Simulation summary

We ran LAK on SrTiPt (P4/nmm, tetragonal) and found that its DOS within ~0.2 eV of E_F is 0.996 states/eV per atom.